{"compound": "ZrRuFeSn", "space_group": "F-43m", "method": "SevenNet-0 (machine-learned potential)", "lowest optical phonon at the zone centre (negative if imaginary) [cm⁻¹]": 76.84}
{"compound": "Cu3 La2 Si1", "space_group": "Pmm2, #25", "method": "DFT-HSE06", "theoretical band gap [eV]": 0.00}
{"compound": "GaAl3As3Sb", "space_group": "P3m1", "method": "DFT-PBEsol", "shear modulus (Hill average) [GPa]": 35.20, "Young's modulus (Hill average) [GPa]": 89.47, "elastic constant C11 [GPa]": 116.5, "elastic constant C12 [GPa]": 43.37, "elastic constant C13 [GPa]": 31.91, "elastic constant C33 [GPa]": 138.6}
{"compound": "Au6 Nb2 Ta1", "space_group": "R3̄m, #166", "system": "4 GPa", "method": "DFT-HSE06", "volume [Å³/atom]": 16.8}